compound & symmetry & functional & remark & highest zone-center phonon [cm-1] \\
\hline
1T-HfTe2 & P-3m1 & optB88-vdW & without LO-TO splitting & 165 \\